Simulation summary

Calculations on C$_{4}$H$_{8}$O$_{2}$S$_{2}$ (P2$_{1}$/c) with HSE06 hybrid DFT yield a calculated direct band gap of 5.85 eV and a bandgap calculated with spin–orbit coupling (SOC) of 5.70 eV.